First-principles data

Formula; Space group; Method; Result
V5Sb4; I4/m; r²SCAN; "mean Bader charge (V) 0.73 e; mean Bader charge (Sb) -0.92 e"
ZrNbZn17; R3m; r²SCAN; "quadrupole coupling size (Nb) 21.3 MHz; highest NQR line (Nb) 3.55 MHz"